Computed values

Task: estimate the HSE06 ΔSCF on r2SCAN+rVV10 geometries result for a surface O atom (bonded to Si, and to La of the adsorbate; accepting an H bond from O; 0.3 Å below the adsorbate-free surface's top heavy atom; one of 2 alike) beside the adsorbed product of the step La-O-H* + Hf(NMe2)4 → La-O-Hf(NMe2)3* + HNMe2 (earlier: LaCp3 binds at O-H and loses Cp as CpH, then H2O replaces the grafted group's Cp with OH, releasing CpH (twice)) on hydroxylated α-cristobalite SiO2(101) (single silanols, 4.9 OH/nm²) (surface coverage 0.61 nm⁻²) (remark: its lab check passed, but had no case like this; the product may have lower forms).
Answer: core-level O 1s binding energy (from the vacuum level of the adsorbate-free surface, calibrated to one measured line) 535.86 eV and core-level O 1s binding-energy shift (relative to the substrate's own line) -2.09 eV

Task: estimate the PBEsol ΔSCF on r2SCAN+rVV10 geometries result for a surface O atom (bonded to H and 2 Al; donating an H bond to O; 2.5 Å below the adsorbate-free surface's top heavy atom) beside intact adsorbed Si2Cl6 on OH-terminated amorphous Al2O3 (7.2 OH nm⁻²) (surface coverage 0.90 nm⁻²) (remark: its lab check passed, but had no case like this; one small patch, and a learned potential made the glass; the surface is metastable, as it has a lower form; a bond of the surface opens).
Answer: core-level O 1s binding energy (from the vacuum level of the adsorbate-free surface, calibrated to one measured line) 537.75 eV and core-level O 1s binding-energy shift (relative to the substrate's own line) 1.70 eV